DFT results

Compound & System & Functional & Remark & Reaction energy (each species adsorbed separately) [eV] \\
\hline
the reaction Ir(acac)(CO)2* + H* → Ir(CO)2* + Hacac* on Al/Ir-terminated IrAl(110) & Hacac: acetylacetone (enol), acac: acetylacetonate & r²SCAN+rVV10//rev-vdW-DF2 & this method puts whole depositions too far uphill & 0.12 \\